r2SCAN predicts that B₂CaH₈ (P4₂/m, tetragonal) has a mean Bader basin volume (Ca) of 13.2 Å³, a mean Bader basin volume (B) of 3.6 Å³ and a mean Bader basin volume (H) of 9.6 Å³.

r2SCAN predicts that Au₃GaIn₄Sr₂ (P4̄m2, tetragonal) has a mean Bader basin volume (Sr) of 20.6 Å³, a mean Bader basin volume (Au) of 30.3 Å³, a mean Bader basin volume (In) of 23.5 Å³ and a mean Bader basin volume (Ga) of 22.7 Å³.

r2SCAN+rVV10 shifted to the HSE06 gap gives Ga2Te2Se (Imm2) a refractive index at 589 nm (along a) of 3.42, a refractive index at 589 nm (along b) of 3.34 and a refractive index at 589 nm (along c) of 3.26.

r2SCAN predicts that Ag₂Al₂Ga₄Mg₃ (P3̄m1, trigonal) has an absorption of a small sphere in water (400 to 700 nm) of 8.5 μm²/μm³ and an absorption of a small sphere in water (700 to 1350 nm) of 3.7 μm²/μm³.

r2SCAN predicts that Ni₄Sn₄Sr₃ (I4̄3m, cubic) has a site moments (Sr) of 0.03 μB and a site moments (Ni) of 0.41 μB.

r2SCAN predicts that hcp Sc (P63/mmc) has a plasma frequency of 3.12 eV, a rms Fermi velocity of 3.35 ×10⁵ m/s, a resistivity times mean free path of 17.2 ×10⁻¹⁶ Ω m², a lowest plasma frequency of 2.78 eV, a highest plasma frequency of 3.70 eV and a resistivity times mean free path along best axis of 12.1 ×10⁻¹⁶ Ω m².

r2SCAN predicts that InMo₄Se₈ (F4̄3m, cubic) has an other spins edge below the valence band top of 0.09 eV and an other spins edge above the conduction band bottom of 0.62 eV.

r2SCAN+rVV10 gives C7H7Ag2BrO8S (P-1) a bulk over shear modulus of 3.18, a longitudinal sound speed of 3.52 km/s, a transverse sound speed of 1.66 km/s, a mean sound speed of 1.87 km/s, a Debye temperature of 248 K and a minimum lattice thermal conductivity of 0.76 W/(m K).

r2SCAN predicts that Ag₃AlCa₃ (C2/m, monoclinic) has a field gradient Vzz (Al) of 1.64 ×10²¹ V/m², a field gradient's asymmetry (Al) of 0.28, a quadrupole coupling size (Al) of 5.83 MHz and a highest NQR line (Al) of 1.72 MHz.

r2SCAN predicts that the 193Ir Mössbauer parameters of Ge₂Ir₃SiTi₃ (P6̄2m, hexagonal) has an isomer shift against Ir metal (Ir) of 0.08 mm/s.

r2SCAN+U+rVV10 gives CuO₈Re₂ (P1̄, triclinic) a sizes of spin moments (with spin-orbit coupling, Cu) of 0.76 μB and a net spin moment (with spin-orbit coupling) of 1.00 μB per formula unit.

r2SCAN gives Hf₃In₂Pd₄ (P3̄m1, trigonal) a width of hyperbolic range of 0.00 eV and a mean interband ε2 from 800 to 2500 nm of 47.

r2SCAN+rVV10 gives C₁₁H₁₄ClNO (P1̄, triclinic) a field gradient Vzz (O) of -14.5 ×10²¹ V/m², a field gradient's asymmetry (O) of 0.42, a quadrupole coupling size (O) of 8.97 MHz, a highest NQR line (O) of 2.61 MHz, a field gradient Vzz (N) of -7.33 ×10²¹ V/m² and a field gradient's asymmetry (N) of 0.26.

r2SCAN predicts that In₅Pt₂Sr (Immm, orthorhombic) has a permittivity at 633 nm (ε1) of -11 and a permittivity at 633 nm (ε2) of 23.

r2SCAN+rVV10 predicts that La3AsP2 (I4/mmm) has a states at the Fermi level per eV per atom of its element (La 5d) of 0.012, a states at the Fermi level per eV per atom of its element (La 4f) of 0.005, a states at the Fermi level per eV per atom of its element (As 4s) of 0.00, a states at the Fermi level per eV per atom of its element (As 4p) of 0.031 and a states at the Fermi level per eV per atom of its element (P 3p) of 0.016.

r2SCAN+rVV10 predicts that Ba₂BiGe₂ (P4/mbm, tetragonal) has an electrons per atom (filled shells, Bi 6s) of 1.9, a band centre from the Fermi level (filled shells, Bi 6s) of -10.68 eV, an electrons per atom (filled shells, Bi 6p) of 3.7 and a band centre from the Fermi level (filled shells, Bi 6p) of -2.17 eV.